When the (101) surface of CaRhAl in Pnma is calculated with DFT (r2SCAN), the surface formation energy is 0.88 J/m2.